Relaxed structures from a DFT study of these cases:
- a 2-atom Ag cluster on bare CoSi2(111), ending in a Si-Co-Si trilayer
- a single Ag adatom on bare CoSi2(111), ending in a Si-Co-Si trilayer
- a 3-atom Ag cluster on bare CoSi2(111), ending in a Si-Co-Si trilayer
- a 4-atom Ag cluster on bare CoSi2(111), ending in a Si-Co-Si trilayer
- a 5-atom Ag cluster on bare CoSi2(111), ending in a Si-Co-Si trilayer
- a 6-atom Ag cluster on bare CoSi2(111), ending in a Si-Co-Si trilayer

They can include metastable forms and reference structures, such as a clean host or a free molecule. Learned potentials proposed many of the starting structures, and made any amorphous part.

A slab (Ag3Co27Si54), relaxed in r2SCAN+rVV10 with the first 27 atoms held:
84
Lattice="11.2586 0 0 -5.6293 9.7502 0 0 0 26.1" pbc="T T F"
Si 0 0 2
Si 3.753 0 2
Si 7.506 0 2
Si -1.876 3.25 2
Si 1.876 3.25 2
Si 5.629 3.25 2
Si -3.753 6.5 2
Si 0 6.5 2
Si 3.753 6.5 2
Co 0 2.167 2.766
Co 3.753 2.167 2.766
Co 7.506 2.167 2.766
Co -1.876 5.417 2.766
Co 1.876 5.417 2.766
Co 5.629 5.417 2.766
Co -3.753 8.667 2.766
Co 0 8.667 2.766
Co 3.753 8.667 2.766
Si 1.876 1.083 3.532
Si 5.629 1.083 3.532
Si 9.382 1.083 3.532
Si 0 4.333 3.532
Si 3.753 4.333 3.532
Si 7.506 4.333 3.532
Si -1.876 7.584 3.532
Si 1.876 7.584 3.532
Si 5.629 7.584 3.532
Si -0.001 2.162 5.025
Si 3.753 2.167 5.026
Si 7.506 2.16 5.034
Si -1.875 5.424 5.032
Si 1.881 5.416 5.031
Si 5.626 5.423 5.033
Si -3.757 8.667 5.022
Si -0.002 8.669 5.029
Si 3.764 8.671 5.03
Co 1.876 1.078 5.831
Co 7.505 4.334 5.835
Co 1.887 7.59 5.846
Co 5.624 1.081 5.867
Co 9.387 1.081 5.866
Co 0.002 4.325 5.858
Co 3.754 4.333 5.867
Co -1.886 7.596 5.86
Co 5.633 7.589 5.863
Si 0.002 6.506 6.609
Si 3.755 0.002 6.683
Si 7.504 0.003 6.661
Si 1.881 3.248 6.657
Si 5.637 3.252 6.668
Si 9.374 3.252 6.661
Si 3.756 6.502 6.662
Si 7.506 6.495 6.672
Si 5.627 9.748 6.683
Si 1.876 1.079 8.055
Si 0.005 4.321 8.141
Si 7.501 4.334 8.12
Si 1.888 7.601 8.133
Si 5.62 1.085 8.161
Si 9.381 1.075 8.159
Si 3.758 4.323 8.162
Si -1.891 7.605 8.151
Si 5.638 7.592 8.158
Co 0.005 6.51 8.867
Co 0.041 0.019 9.014
Co 3.708 0.022 9.02
Co 1.883 3.197 8.971
Co 5.654 3.267 8.972
Co 9.365 3.268 8.962
Co 3.758 6.505 8.96
Co 7.51 6.479 8.975
Co 1.874 9.748 8.964
Si -0.116 2.176 9.647
Si 7.51 2.165 9.611
Si -1.892 5.415 9.609
Si 1.906 5.441 9.576
Si 5.634 5.425 9.619
Si -0.008 8.688 9.607
Si 3.76 8.672 9.609
Si 3.862 2.202 9.658
Si -3.757 8.563 9.681
Ag 1.887 1.091 10.848
Ag 0.985 3.821 11.361
Ag -0.074 6.457 11.365

A slab (Ag3Co27Si54), relaxed in r2SCAN+rVV10 with the first 27 atoms held:
84
Lattice="11.2586 0 0 -5.6293 9.7502 0 0 0 26.1" pbc="T T F"
Si 0 0 2
Si 3.753 0 2
Si 7.506 0 2
Si -1.876 3.25 2
Si 1.876 3.25 2
Si 5.629 3.25 2
Si -3.753 6.5 2
Si 0 6.5 2
Si 3.753 6.5 2
Co 0 2.167 2.766
Co 3.753 2.167 2.766
Co 7.506 2.167 2.766
Co -1.876 5.417 2.766
Co 1.876 5.417 2.766
Co 5.629 5.417 2.766
Co -3.753 8.667 2.766
Co 0 8.667 2.766
Co 3.753 8.667 2.766
Si 1.876 1.083 3.532
Si 5.629 1.083 3.532
Si 9.382 1.083 3.532
Si 0 4.333 3.532
Si 3.753 4.333 3.532
Si 7.506 4.333 3.532
Si -1.876 7.584 3.532
Si 1.876 7.584 3.532
Si 5.629 7.584 3.532
Si -0.012 2.174 5.038
Si 3.766 2.174 5.038
Si 7.506 2.175 5.03
Si -1.884 5.412 5.03
Si 1.877 5.42 5.031
Si 5.637 5.412 5.029
Si -3.753 8.652 5.038
Si 0.004 8.665 5.032
Si 3.75 8.665 5.031
Co 1.877 1.083 5.846
Co 5.643 1.087 5.851
Co 9.368 1.087 5.85
Co -0.01 4.343 5.85
Co 3.763 4.343 5.85
Co 7.506 4.333 5.854
Co -1.873 7.569 5.851
Co 1.877 7.583 5.861
Co 5.626 7.569 5.85
Si 1.877 3.262 6.611
Si -1.866 9.744 6.613
Si 5.619 9.744 6.611
Si 5.632 3.251 6.672
Si 9.38 3.251 6.671
Si 0.004 6.503 6.677
Si 3.748 6.503 6.677
Si 7.506 6.497 6.672
Si 1.876 9.745 6.677
Si 1.878 1.083 8.138
Si 5.652 1.083 8.144
Si 9.361 1.083 8.143
Si -0.01 4.352 8.143
Si 3.765 4.352 8.143
Si -1.865 7.564 8.144
Si 5.619 7.564 8.143
Si 7.506 4.333 8.152
Si 1.877 7.583 8.159
Co 1.878 3.263 8.881
Co -1.864 9.743 8.883
Co 5.618 9.743 8.88
Co 7.507 0.002 8.991
Co -1.876 3.25 8.975
Co 5.63 3.25 8.976
Co -3.752 6.499 8.976
Co -0.001 6.498 8.991
Co 3.755 6.499 8.991
Si -0.023 2.18 9.584
Si 3.777 2.18 9.587
Si 7.506 2.172 9.64
Si -1.881 5.414 9.639
Si 1.877 5.417 9.63
Si 5.634 5.414 9.64
Si -3.753 8.639 9.587
Si 0.002 8.666 9.628
Si 3.753 8.666 9.63
Ag 0.43 0.256 11.396
Ag 3.299 0.261 11.396
Ag 1.868 2.748 11.396

A slab (Ag3Co27Si54), relaxed in RPBE with the first 27 atoms held:
84
Lattice="11.2586 0 0 -5.6293 9.7502 0 0 0 26.1" pbc="T T F"
Si 0 0 2
Si 3.753 0 2
Si 7.506 0 2
Si -1.876 3.25 2
Si 1.876 3.25 2
Si 5.629 3.25 2
Si -3.753 6.5 2
Si 0 6.5 2
Si 3.753 6.5 2
Co 0 2.167 2.766
Co 3.753 2.167 2.766
Co 7.506 2.167 2.766
Co -1.876 5.417 2.766
Co 1.876 5.417 2.766
Co 5.629 5.417 2.766
Co -3.753 8.667 2.766
Co 0 8.667 2.766
Co 3.753 8.667 2.766
Si 1.876 1.083 3.532
Si 5.629 1.083 3.532
Si 9.382 1.083 3.532
Si 0 4.333 3.532
Si 3.753 4.333 3.532
Si 7.506 4.333 3.532
Si -1.876 7.584 3.532
Si 1.876 7.584 3.532
Si 5.629 7.584 3.532
Si -0.003 2.161 5.059
Si 3.754 2.168 5.058
Si 7.505 2.159 5.063
Si -1.875 5.422 5.067
Si 1.881 5.417 5.066
Si 5.625 5.423 5.061
Si -3.758 8.666 5.052
Si -0.002 8.669 5.061
Si 3.761 8.669 5.057
Co 1.875 1.079 5.903
Co 5.624 1.082 5.941
Co 9.385 1.078 5.937
Co 0.004 4.324 5.938
Co 3.755 4.331 5.942
Co 7.502 4.333 5.901
Co -1.887 7.595 5.934
Co 1.886 7.59 5.919
Co 5.633 7.589 5.934
Si 0.001 6.506 6.723
Si 3.754 0.003 6.787
Si 7.503 0.003 6.776
Si 1.882 3.248 6.769
Si 9.371 3.25 6.77
Si 5.637 3.251 6.781
Si 3.756 6.501 6.775
Si 7.504 6.492 6.78
Si 5.626 9.748 6.789
Si 1.875 1.079 8.176
Si 7.499 4.33 8.226
Si 1.888 7.601 8.246
Si 5.621 1.087 8.278
Si 9.381 1.073 8.273
Si 0.005 4.316 8.269
Si 3.761 4.321 8.28
Si -1.893 7.603 8.268
Si 5.636 7.592 8.272
Co 0.002 6.505 9.035
Co 1.883 3.19 9.149
Co 5.659 3.269 9.14
Co 9.358 3.264 9.119
Co 3.758 6.506 9.125
Co 7.507 6.47 9.132
Co 1.875 9.746 9.133
Co 0.045 0.023 9.177
Co 3.702 0.022 9.181
Si 7.509 2.158 9.82
Si -1.894 5.41 9.8
Si 1.908 5.436 9.756
Si 5.629 5.425 9.827
Si -0.01 8.698 9.792
Si 3.764 8.675 9.806
Si -0.121 2.181 9.85
Si 3.868 2.199 9.853
Si -3.76 8.552 9.865
Ag 1.89 1.058 11.127
Ag 1.019 3.848 11.633
Ag -0.035 6.596 11.611

A slab (Ag3Co27Si54), relaxed in RPBE with the first 27 atoms held:
84
Lattice="11.2586 0 0 -5.6293 9.7502 0 0 0 26.1" pbc="T T F"
Si 0 0 2
Si 3.753 0 2
Si 7.506 0 2
Si -1.876 3.25 2
Si 1.876 3.25 2
Si 5.629 3.25 2
Si -3.753 6.5 2
Si 0 6.5 2
Si 3.753 6.5 2
Co 0 2.167 2.766
Co 3.753 2.167 2.766
Co 7.506 2.167 2.766
Co -1.876 5.417 2.766
Co 1.876 5.417 2.766
Co 5.629 5.417 2.766
Co -3.753 8.667 2.766
Co 0 8.667 2.766
Co 3.753 8.667 2.766
Si 1.876 1.083 3.532
Si 5.629 1.083 3.532
Si 9.382 1.083 3.532
Si 0 4.333 3.532
Si 3.753 4.333 3.532
Si 7.506 4.333 3.532
Si -1.876 7.584 3.532
Si 1.876 7.584 3.532
Si 5.629 7.584 3.532
Si -0.001 2.166 5.064
Si 3.751 2.166 5.065
Si 7.506 2.16 5.066
Si -1.874 5.419 5.07
Si 1.877 5.419 5.063
Si 5.629 5.419 5.068
Si -3.754 8.667 5.063
Si 0.005 8.668 5.061
Si 3.751 8.668 5.061
Co 1.875 1.082 5.927
Co 5.628 1.081 5.927
Co 9.383 1.08 5.928
Co 0.002 4.334 5.923
Co 3.752 4.335 5.925
Co 7.507 4.326 5.919
Co -1.871 7.588 5.918
Co 1.879 7.586 5.923
Co 5.625 7.588 5.921
Si 0.001 0.001 6.795
Si 3.75 0.002 6.788
Si 7.504 0.001 6.791
Si -1.871 3.248 6.777
Si 1.877 3.248 6.786
Si 5.626 3.248 6.777
Si -3.751 6.502 6.758
Si 0.002 6.501 6.781
Si 3.753 6.501 6.788
Si 1.877 1.085 8.269
Si 5.621 1.079 8.27
Si 9.383 1.081 8.27
Si 0.007 4.329 8.263
Si 3.747 4.331 8.266
Si 7.509 4.332 8.255
Si -1.872 7.595 8.256
Si 1.877 7.584 8.265
Si 5.628 7.59 8.262
Co 7.506 0 9.14
Co -1.868 3.245 9.132
Co 1.873 3.252 9.138
Co 5.638 3.255 9.123
Co -3.75 6.509 9.091
Co 0.001 6.5 9.13
Co 3.757 6.503 9.135
Co -1.881 9.746 9.142
Co 11.257 0 9.15
Si 3.755 2.169 9.842
Si -1.858 5.431 9.819
Si 1.884 5.421 9.841
Si 5.615 5.417 9.835
Si 3.75 8.664 9.85
Si 0.015 2.158 9.855
Si 7.492 2.15 9.851
Si -3.756 8.671 9.861
Si -0.001 8.667 9.85
Ag 8.785 3.588 11.718
Ag 7.505 6.173 11.708
Ag 7.905 4.767 14.036

A slab (Ag4Co27Si54), relaxed in r2SCAN+rVV10 with the first 27 atoms held:
85
Lattice="11.2586 0 0 -5.6293 9.7502 0 0 0 26.1" pbc="T T F"
Si 0 0 2
Si 3.753 0 2
Si 7.506 0 2
Si -1.876 3.25 2
Si 1.876 3.25 2
Si 5.629 3.25 2
Si -3.753 6.5 2
Si 0 6.5 2
Si 3.753 6.5 2
Co 0 2.167 2.766
Co 3.753 2.167 2.766
Co 7.506 2.167 2.766
Co -1.876 5.417 2.766
Co 1.876 5.417 2.766
Co 5.629 5.417 2.766
Co -3.753 8.667 2.766
Co 0 8.667 2.766
Co 3.753 8.667 2.766
Si 1.876 1.083 3.532
Si 5.629 1.083 3.532
Si 9.382 1.083 3.532
Si 0 4.333 3.532
Si 3.753 4.333 3.532
Si 7.506 4.333 3.532
Si -1.876 7.584 3.532
Si 1.876 7.584 3.532
Si 5.629 7.584 3.532
Si -0.003 2.163 5.044
Si 3.754 2.177 5.036
Si 7.509 2.171 5.033
Si -1.888 5.418 5.039
Si 1.884 5.413 5.039
Si 5.626 5.415 5.037
Si -3.763 8.666 5.041
Si -0.005 8.668 5.043
Si 3.757 8.67 5.034
Co 1.88 1.088 5.835
Co 5.63 1.091 5.825
Co -0.005 4.335 5.831
Co 1.879 7.589 5.827
Co 5.616 7.582 5.849
Co 9.375 1.082 5.853
Co 3.754 4.338 5.868
Co 7.496 4.331 5.857
Co -1.887 7.589 5.851
Si 0.001 0.005 6.622
Si 3.744 0.008 6.63
Si 7.501 0.006 6.621
Si 1.867 3.255 6.632
Si 9.377 3.256 6.623
Si -0.008 6.5 6.596
Si 7.487 6.501 6.623
Si 5.62 3.26 6.652
Si 3.75 6.502 6.653
Si 1.885 1.091 8.12
Si 5.633 1.095 8.055
Si 9.37 1.083 8.141
Si -0.013 4.337 8.112
Si 7.48 4.326 8.148
Si -1.903 7.587 8.131
Si 1.867 7.59 8.066
Si 5.611 7.583 8.139
Si 3.753 4.339 8.159
Co 0.018 0.018 8.916
Co -1.869 3.259 8.921
Co 1.844 3.253 8.935
Co 0.017 6.5 8.888
Co 7.488 6.503 8.921
Co 3.765 0.032 8.953
Co 5.614 3.216 8.987
Co 3.711 6.527 8.989
Co 1.845 9.731 8.951
Si -0.058 8.641 9.539
Si -0.014 2.168 9.564
Si 3.656 2.223 9.63
Si 7.57 2.217 9.604
Si 1.879 5.348 9.592
Si -1.914 5.403 9.57
Si 5.615 5.422 9.575
Si -3.766 8.674 9.559
Si 3.834 8.723 9.59
Ag 5.617 1.127 10.846
Ag 2.062 7.558 10.969
Ag -0.583 6.66 11.401
Ag 0.399 8.863 12.657

A slab (Ag4Co27Si54), relaxed in r2SCAN+rVV10 with the first 27 atoms held:
85
Lattice="11.2586 0 0 -5.6293 9.7502 0 0 0 26.1" pbc="T T F"
Si 0 0 2
Si 3.753 0 2
Si 7.506 0 2
Si -1.876 3.25 2
Si 1.876 3.25 2
Si 5.629 3.25 2
Si -3.753 6.5 2
Si 0 6.5 2
Si 3.753 6.5 2
Co 0 2.167 2.766
Co 3.753 2.167 2.766
Co 7.506 2.167 2.766
Co -1.876 5.417 2.766
Co 1.876 5.417 2.766
Co 5.629 5.417 2.766
Co -3.753 8.667 2.766
Co 0 8.667 2.766
Co 3.753 8.667 2.766
Si 1.876 1.083 3.532
Si 5.629 1.083 3.532
Si 9.382 1.083 3.532
Si 0 4.333 3.532
Si 3.753 4.333 3.532
Si 7.506 4.333 3.532
Si -1.876 7.584 3.532
Si 1.876 7.584 3.532
Si 5.629 7.584 3.532
Si 0.005 2.174 5.04
Si 3.75 2.168 5.037
Si 7.495 2.174 5.04
Si -1.879 5.419 5.041
Si 1.872 5.409 5.04
Si 5.627 5.41 5.04
Si -3.748 8.672 5.04
Si -0.012 8.672 5.04
Si 3.75 8.668 5.048
Co 1.882 1.093 5.847
Co 5.613 1.093 5.848
Co 9.377 1.098 5.83
Co 3.747 4.324 5.846
Co 1.861 7.58 5.83
Co 5.635 7.581 5.831
Co -0.005 4.336 5.855
Co 7.5 4.337 5.855
Co -1.882 7.587 5.855
Si -0.003 0.007 6.596
Si 7.495 0.006 6.597
Si 9.374 3.262 6.643
Si -3.754 6.501 6.644
Si -0.015 6.501 6.643
Si 3.745 6.499 6.596
Si 3.745 0.002 6.656
Si 1.867 3.256 6.656
Si 5.623 3.256 6.656
Si 1.877 1.096 8.138
Si 5.607 1.096 8.14
Si 9.371 1.121 8.105
Si -0.014 4.342 8.148
Si 3.742 4.327 8.138
Si 7.5 4.342 8.149
Si -1.886 7.584 8.149
Si 1.838 7.574 8.105
Si 5.648 7.573 8.105
Co -0.004 0.012 8.88
Co 7.486 0.011 8.881
Co 3.742 6.498 8.88
Co 3.741 -0.001 8.966
Co 9.371 3.25 8.958
Co 1.86 3.26 8.967
Co 5.624 3.261 8.966
Co -0.005 6.509 8.958
Co 7.49 6.509 8.959
Si 3.74 8.675 9.4
Si -0.014 2.167 9.614
Si 3.74 2.174 9.602
Si 7.492 2.166 9.617
Si -1.889 5.424 9.598
Si 1.871 5.43 9.616
Si 5.609 5.43 9.613
Si -3.776 8.678 9.616
Si -0.007 8.679 9.615
Ag 3.732 6.949 11.394
Ag 2.259 9.544 11.395
Ag 5.245 9.516 11.394
Ag 3.744 8.671 13.509

A slab (Ag4Co27Si54), relaxed in r2SCAN+rVV10 with the first 27 atoms held:
85
Lattice="11.2586 0 0 -5.6293 9.7502 0 0 0 26.1" pbc="T T F"
Si 0 0 2
Si 3.753 0 2
Si 7.506 0 2
Si -1.876 3.25 2
Si 1.876 3.25 2
Si 5.629 3.25 2
Si -3.753 6.5 2
Si 0 6.5 2
Si 3.753 6.5 2
Co 0 2.167 2.766
Co 3.753 2.167 2.766
Co 7.506 2.167 2.766
Co -1.876 5.417 2.766
Co 1.876 5.417 2.766
Co 5.629 5.417 2.766
Co -3.753 8.667 2.766
Co 0 8.667 2.766
Co 3.753 8.667 2.766
Si 1.876 1.083 3.532
Si 5.629 1.083 3.532
Si 9.382 1.083 3.532
Si 0 4.333 3.532
Si 3.753 4.333 3.532
Si 7.506 4.333 3.532
Si -1.876 7.584 3.532
Si 1.876 7.584 3.532
Si 5.629 7.584 3.532
Si 0.001 2.176 5.034
Si 3.748 2.165 5.043
Si 7.499 2.173 5.037
Si -1.879 5.413 5.042
Si 1.863 5.412 5.044
Si 5.637 5.416 5.044
Si -3.747 8.674 5.043
Si -0.009 8.673 5.04
Si 3.75 8.668 5.047
Co 1.867 1.094 5.848
Co 5.622 1.093 5.849
Co 9.381 1.096 5.815
Co 3.749 4.33 5.828
Co -1.879 7.583 5.848
Co 1.861 7.586 5.838
Co 5.635 7.593 5.841
Co -0.012 4.329 5.867
Co 7.508 4.33 5.865
Si -0.005 0.009 6.625
Si 3.742 0.005 6.623
Si 7.496 0.008 6.604
Si 1.872 3.26 6.648
Si 5.619 3.259 6.647
Si -3.755 6.502 6.633
Si -0.014 6.499 6.637
Si 3.746 6.502 6.591
Si 9.374 3.258 6.666
Si 9.364 1.099 8.047
Si 1.858 1.101 8.142
Si 5.619 1.094 8.145
Si 3.75 4.335 8.114
Si -1.887 7.579 8.143
Si 1.848 7.587 8.114
Si 5.645 7.591 8.126
Si -0.022 4.325 8.163
Si 7.511 4.325 8.162
Co 3.732 0.009 8.913
Co 7.52 0.028 8.904
Co 11.221 0.033 8.944
Co -0.005 6.501 8.946
Co 3.748 6.49 8.872
Co 7.494 6.5 8.941
Co 9.377 3.197 9.015
Co 1.889 3.278 8.957
Co 5.602 3.27 8.959
Si 3.755 8.632 9.482
Si 3.739 2.167 9.581
Si 7.423 2.217 9.633
Si -1.891 5.415 9.59
Si 1.871 5.429 9.597
Si 5.615 5.429 9.605
Si -3.769 8.679 9.564
Si -0.046 8.684 9.583
Si 0.08 2.216 9.651
Ag 9.421 1.093 10.929
Ag 3.695 6.817 11.393
Ag 1.724 8.92 11.4
Ag 3.86 8.991 13.035

A slab (Ag4Co27Si54), relaxed in r2SCAN+rVV10 with the first 27 atoms held:
85
Lattice="11.2586 0 0 -5.6293 9.7502 0 0 0 26.1" pbc="T T F"
Si 0 0 2
Si 3.753 0 2
Si 7.506 0 2
Si -1.876 3.25 2
Si 1.876 3.25 2
Si 5.629 3.25 2
Si -3.753 6.5 2
Si 0 6.5 2
Si 3.753 6.5 2
Co 0 2.167 2.766
Co 3.753 2.167 2.766
Co 7.506 2.167 2.766
Co -1.876 5.417 2.766
Co 1.876 5.417 2.766
Co 5.629 5.417 2.766
Co -3.753 8.667 2.766
Co 0 8.667 2.766
Co 3.753 8.667 2.766
Si 1.876 1.083 3.532
Si 5.629 1.083 3.532
Si 9.382 1.083 3.532
Si 0 4.333 3.532
Si 3.753 4.333 3.532
Si 7.506 4.333 3.532
Si -1.876 7.584 3.532
Si 1.876 7.584 3.532
Si 5.629 7.584 3.532
Si -0.001 2.166 5.023
Si 3.754 2.164 5.029
Si 7.51 2.161 5.03
Si -1.873 5.425 5.023
Si 1.872 5.421 5.026
Si 5.634 5.421 5.033
Si -3.746 8.662 5.024
Si -0.002 8.657 5.028
Si 3.75 8.671 5.032
Co 1.876 1.079 5.84
Co -0.005 4.336 5.838
Co 7.519 4.334 5.846
Co 5.627 1.069 5.857
Co 9.388 1.087 5.88
Co 3.747 4.337 5.859
Co -1.875 7.583 5.869
Co 1.872 7.582 5.864
Co 5.632 7.592 5.851
Si 1.873 3.249 6.64
Si 5.636 3.247 6.607
Si 9.379 3.251 6.679
Si -0.001 6.505 6.676
Si 3.758 6.511 6.657
Si 7.501 6.499 6.669
Si -1.875 9.745 6.669
Si 1.88 9.747 6.66
Si 5.627 9.744 6.678
Si 1.869 1.082 8.073
Si 5.639 1.057 8.141
Si 0 4.334 8.072
Si 3.743 4.341 8.139
Si 7.526 4.335 8.129
Si 5.634 7.599 8.139
Si 9.391 1.081 8.17
Si -1.877 7.581 8.162
Si 1.873 7.592 8.155
Co 5.647 3.248 8.872
Co 3.728 0.006 8.999
Co 7.507 0.001 8.971
Co 1.84 3.234 8.96
Co -1.863 3.288 9.018
Co -0.006 6.47 9.003
Co 3.774 6.508 8.96
Co 7.486 6.485 8.971
Co -5.589 9.744 9.018
Si 3.817 2.163 9.548
Si -0.094 2.113 9.633
Si 7.526 2.159 9.598
Si 5.634 5.438 9.601
Si 1.926 5.506 9.613
Si 0.003 8.661 9.599
Si 3.755 8.666 9.604
Si -1.951 5.471 9.656
Si -3.745 8.57 9.656
Ag 1.89 1.072 10.885
Ag 0.006 4.352 10.877
Ag 5.697 3.395 11.373
Ag 2.875 3.81 11.354

A slab (Ag4Co27Si54), relaxed in r2SCAN+rVV10 with the first 27 atoms held:
85
Lattice="11.2586 0 0 -5.6293 9.7502 0 0 0 26.1" pbc="T T F"
Si 0 0 2
Si 3.753 0 2
Si 7.506 0 2
Si -1.876 3.25 2
Si 1.876 3.25 2
Si 5.629 3.25 2
Si -3.753 6.5 2
Si 0 6.5 2
Si 3.753 6.5 2
Co 0 2.167 2.766
Co 3.753 2.167 2.766
Co 7.506 2.167 2.766
Co -1.876 5.417 2.766
Co 1.876 5.417 2.766
Co 5.629 5.417 2.766
Co -3.753 8.667 2.766
Co 0 8.667 2.766
Co 3.753 8.667 2.766
Si 1.876 1.083 3.532
Si 5.629 1.083 3.532
Si 9.382 1.083 3.532
Si 0 4.333 3.532
Si 3.753 4.333 3.532
Si 7.506 4.333 3.532
Si -1.876 7.584 3.532
Si 1.876 7.584 3.532
Si 5.629 7.584 3.532
Si -0.003 2.154 5.039
Si 3.763 2.169 5.031
Si 7.501 2.162 5.028
Si -1.888 5.426 5.038
Si 1.891 5.421 5.035
Si 5.626 5.427 5.024
Si -3.76 8.657 5.03
Si -0.001 8.67 5.026
Si 3.76 8.659 5.019
Co 1.882 1.075 5.835
Co 7.489 4.339 5.846
Co 1.886 7.589 5.829
Co 5.633 1.081 5.873
Co 9.376 1.063 5.855
Co 0.002 4.338 5.854
Co 3.767 4.342 5.863
Co -1.881 7.591 5.862
Co 5.623 7.58 5.862
Si 1.888 3.243 6.613
Si 9.368 3.243 6.584
Si -0.001 6.512 6.629
Si 3.753 0.004 6.675
Si 7.501 0.001 6.679
Si 5.63 3.244 6.674
Si 3.756 6.5 6.682
Si 7.503 6.5 6.664
Si -5.623 9.749 6.661
Si 1.889 1.071 8.116
Si 9.362 1.05 8.143
Si 0.001 4.349 8.146
Si 7.482 4.331 8.134
Si 1.879 7.594 8.058
Si 5.638 1.075 8.168
Si 3.775 4.341 8.154
Si -1.876 7.597 8.155
Si 5.621 7.579 8.156
Co 9.371 3.24 8.843
Co 1.888 3.234 8.892
Co 0.034 6.532 8.933
Co 0.023 0.007 8.962
Co 3.729 0.011 8.989
Co 5.633 3.25 8.989
Co 3.721 6.521 9.016
Co 7.502 6.497 8.965
Co 1.883 9.707 9.02
Si -0.008 2.135 9.545
Si 3.759 2.163 9.614
Si 7.509 2.159 9.606
Si -1.909 5.421 9.567
Si 1.899 5.352 9.603
Si 5.629 5.421 9.62
Si -3.757 8.659 9.619
Si -0.075 8.73 9.654
Si 3.847 8.716 9.667
Ag 1.895 7.618 10.86
Ag -1.558 3.328 11.38
Ag 1.368 3.36 11.413
Ag -0.142 5.753 11.454

A slab (Ag4Co27Si54), relaxed in r2SCAN+rVV10 with the first 27 atoms held:
85
Lattice="11.2586 0 0 -5.6293 9.7502 0 0 0 26.1" pbc="T T F"
Si 0 0 2
Si 3.753 0 2
Si 7.506 0 2
Si -1.876 3.25 2
Si 1.876 3.25 2
Si 5.629 3.25 2
Si -3.753 6.5 2
Si 0 6.5 2
Si 3.753 6.5 2
Co 0 2.167 2.766
Co 3.753 2.167 2.766
Co 7.506 2.167 2.766
Co -1.876 5.417 2.766
Co 1.876 5.417 2.766
Co 5.629 5.417 2.766
Co -3.753 8.667 2.766
Co 0 8.667 2.766
Co 3.753 8.667 2.766
Si 1.876 1.083 3.532
Si 5.629 1.083 3.532
Si 9.382 1.083 3.532
Si 0 4.333 3.532
Si 3.753 4.333 3.532
Si 7.506 4.333 3.532
Si -1.876 7.584 3.532
Si 1.876 7.584 3.532
Si 5.629 7.584 3.532
Si 0 2.17 5.032
Si 3.754 2.165 5.032
Si 7.504 2.166 5.032
Si -1.874 5.415 5.032
Si 1.874 5.415 5.032
Si 5.629 5.41 5.036
Si -3.748 8.669 5.036
Si -0.001 8.669 5.033
Si 3.748 8.669 5.036
Co 5.628 1.084 5.847
Co 5.63 7.582 5.841
Co 1.88 1.089 5.851
Co 9.378 1.089 5.85
Co 0 4.333 5.859
Co 3.749 4.327 5.852
Co 7.508 4.328 5.853
Co -1.871 7.584 5.852
Co 1.869 7.583 5.851
Si 0 0.005 6.639
Si -3.748 6.497 6.646
Si 3.747 6.497 6.641
Si 3.753 0.001 6.665
Si 7.504 0.001 6.662
Si 5.629 3.25 6.665
Si -1.873 3.252 6.678
Si 1.872 3.252 6.678
Si -0.001 6.496 6.677
Si 1.878 1.097 8.144
Si 5.629 1.083 8.143
Si 9.381 1.098 8.142
Si 3.742 4.324 8.145
Si 7.517 4.325 8.146
Si -1.864 7.578 8.146
Si 1.863 7.577 8.143
Si 5.63 7.582 8.115
Si 0 4.333 8.157
Co 0 0.001 8.928
Co -3.75 6.498 8.941
Co 3.751 6.497 8.931
Co 3.755 0.001 8.963
Co 7.504 0.001 8.957
Co 5.63 3.248 8.963
Co -1.875 3.251 8.986
Co 1.875 3.25 8.987
Co 0 6.498 8.986
Si 3.756 2.166 9.633
Si 7.506 2.161 9.631
Si 5.628 5.386 9.603
Si -3.727 8.684 9.6
Si 0.004 8.67 9.631
Si 3.724 8.683 9.59
Si -0.001 2.165 9.655
Si -1.873 5.415 9.652
Si 1.875 5.416 9.654
Ag 4.155 6.77 11.445
Ag 7.039 6.778 11.45
Ag 5.608 9.294 11.446
Ag 5.593 7.62 13.599

A slab (Ag4Co27Si54), relaxed in RPBE with the first 27 atoms held:
85
Lattice="11.2586 0 0 -5.6293 9.7502 0 0 0 26.1" pbc="T T F"
Si 0 0 2
Si 3.753 0 2
Si 7.506 0 2
Si -1.876 3.25 2
Si 1.876 3.25 2
Si 5.629 3.25 2
Si -3.753 6.5 2
Si 0 6.5 2
Si 3.753 6.5 2
Co 0 2.167 2.766
Co 3.753 2.167 2.766
Co 7.506 2.167 2.766
Co -1.876 5.417 2.766
Co 1.876 5.417 2.766
Co 5.629 5.417 2.766
Co -3.753 8.667 2.766
Co 0 8.667 2.766
Co 3.753 8.667 2.766
Si 1.876 1.083 3.532
Si 5.629 1.083 3.532
Si 9.382 1.083 3.532
Si 0 4.333 3.532
Si 3.753 4.333 3.532
Si 7.506 4.333 3.532
Si -1.876 7.584 3.532
Si 1.876 7.584 3.532
Si 5.629 7.584 3.532
Si -0.003 2.167 5.056
Si 3.755 2.163 5.065
Si 7.509 2.16 5.062
Si -1.874 5.426 5.052
Si 1.873 5.423 5.059
Si 5.634 5.421 5.067
Si -3.748 8.663 5.054
Si -0.003 8.659 5.055
Si 3.748 8.671 5.061
Co 1.874 1.079 5.917
Co 5.629 1.069 5.933
Co -0.005 4.338 5.912
Co 3.748 4.337 5.938
Co 7.52 4.334 5.917
Co -1.877 7.584 5.94
Co 1.871 7.584 5.935
Co 5.631 7.594 5.919
Co 9.387 1.086 5.955
Si 1.872 3.249 6.746
Si 5.638 3.246 6.718
Si 9.381 3.25 6.781
Si -0.001 6.506 6.78
Si 3.756 6.514 6.763
Si 7.498 6.499 6.773
Si -1.876 9.746 6.776
Si 1.881 9.747 6.773
Si 5.627 9.745 6.782
Si 1.868 1.083 8.2
Si -0.001 4.337 8.193
Si 7.524 4.333 8.24
Si 5.629 7.601 8.246
Si 5.637 1.057 8.258
Si 9.393 1.08 8.286
Si 3.743 4.342 8.262
Si -1.88 7.582 8.273
Si 1.87 7.592 8.266
Co 5.647 3.249 9.039
Co 7.506 0 9.137
Co 1.839 3.24 9.127
Co 3.772 6.512 9.115
Co 7.478 6.484 9.121
Co 3.725 0.004 9.161
Co -1.862 3.292 9.172
Co -0.011 6.471 9.162
Co -5.589 9.74 9.181
Si 3.806 2.165 9.733
Si -0.09 2.114 9.819
Si 7.535 2.154 9.785
Si 5.626 5.439 9.793
Si -1.957 5.476 9.837
Si 1.921 5.504 9.797
Si -3.744 8.566 9.843
Si 0.002 8.66 9.789
Si 3.753 8.669 9.8
Ag 1.887 1.043 11.168
Ag -0.027 4.366 11.158
Ag 5.799 3.356 11.619
Ag 2.921 3.861 11.606
